Computed values

According to transition-state theory on HSE06-D3(BJ)//r²SCAN+rVV10, HfCl4 adsorbed on a full inhibitor layer of butanethiol (bound by BuSH + NH2* → C4H9S* + NH3; 3.8 per nm²), less one molecule per cell, on aminated monoclinic HfO2(001), with 3.8 bridging NH2 and 3.8 bridging OH per nm² (1.06 nm² cell, gas at 10 Pa) (remark: not checked against measurements; the slab has a lower form; with estimated vibrations) has a log10 of the equilibrium fractional coverage by the intact molecule, ignoring reactions (250 °C) of 0.0.